Calculated properties

formula; space group; theory; magnetic moment per atom [μ_B/atom]
NiTa4P; P4/mcc; r2SCAN; 0.00
TaTiLaO6; P-31c; PBE; 0.00
NaOH; I41md; r2SCAN+rVV10; 0.00
NaScSe2; Fd-3m; r2SCAN; 0.00
HfICl; C2/m; r2SCAN+rVV10; 0.00
ZrVO7As; R3; r2SCAN; 0.00
KCu3CdC6N6; R3; r2SCAN; 0.00
ReLi5O6; C2/m; PBE; 0.00
AuNiGdLa; Amm2; r2SCAN; 1.91
GaZrTe; P-3m1; r2SCAN+rVV10; 0.00
AlCo3Fe4; Im-3m; r2SCAN; 2.12
Au2LiP; I4_1/amd; r2SCAN+rVV10; 0.00
Sr3BrCl5; P3m1; HSE06; 0.00
Mo2Tc3Ga3Ge7; I4mm; r2SCAN; 0.00
AuCs2Sb; Cmcm; r2SCAN; 0.00
VAgTl2Cl6; C2/m; r2SCAN+U; 0.00